Calculated properties

Within r²SCAN, Ti2Rh (I4/mmm, No. 139) is found to have a mean Fermi velocity of 4.308 10⁵ m/s.